Computed values

ordered Ba0.5Sr0.5NiZnGe2 (C222), at 4 GPa
functional: r2SCAN
calculated Eg: 0.00 eV